According to MS1, a neutral Li-on-Nb antisite in Li5NbO5 [C2/c] (44-atom cell) has a net spin magnetisation per cell of 4 μ_B and a maximum local spin moment of 0.653 μ_B.

At the DFT-r2SCAN level, C substituting for N in Sc4SnBiN2 [P-6m2] (1 in 8) shows a lattice constant a of 3.349 angstrom, a cell parameter along the c axis of 14.38 angstrom, an average bond length at the dopant site (6 nearest neighbors) of 2.270 angstrom and a lattice volume change on a per-atom basis of 0.709 %.

According to DFT-r2SCAN, the neutral Nb_V defect in SnVNbTi [No. 216] (32-atom cell, from the pure elements) (remark: doubtful) has an energy of formation of 0.27 eV.

At the DFT-HSE06 level, the neutral Au_K defect in AuKRbSb [No. 11] (32-atom cell, from the pure elements) (remark: doubtful: it includes the strain energy of another functional's geometry) shows an energy of formation of 0.75 eV.